crystal	space group	functional	Debye temperature from elastic constants [K]
In2PdHf	P4/mmm, No. 123	DFT (PBEsol)	257.6
Zn2YGe	P4/mmm, No. 123	DFT (PBEsol)	355.2
W3TiSi8	Pmmm, No. 47	DFT (PBEsol)	622.3
In4SiGe3O14	R-3m, No. 166	MACE-MPA-0 (machine-learned potential)	524.6